As1 Cu1 Ge1 Te1 (space group No. 12), (001) surface plane by r²SCAN+rVV10 (remark: on (001), O next to Te, H to As) => activation barrier E<sub>a</sub> for dissociating gaseous H<sub>2</sub>O on the surface with the exchange-correlation functional employed 1.14 eV, H<sub>2</sub>O dissociation barrier relative to the adsorbed molecule at the DFT level used 1.40 eV, energy of the H<sub>2</sub>O splitting transition state in the functional used for this attempt 1.14 eV, energy of H<sub>2</sub>O fragments coadsorbed on neighboring sites, in the trial's functional 1.09 eV